Calculated properties

At the GGA-PBEsol level, the band of the rock of CH2 bonded to C and Si (mixed with the rock of CH2 bonded to two C; one mode per cell) at the reacting site after the step O-H* + O-Si(nPr)Cl2* → (O)2Si(nPr)Cl* + HCl (earlier: Si(nPr)Cl3 binds at O-H and loses Cl as HCl) on amorphous SiO2 with 4.1 OH per nm² (1.5 nm² cell) (remark: not checked against measurements; one small patch, and a learned potential made the glass; the product may have lower forms; less sure, as it couples to atoms that were held; rough, from few k-points) shows an infrared intensity (per cell, summed over both in-plane directions) of 140 km/mol.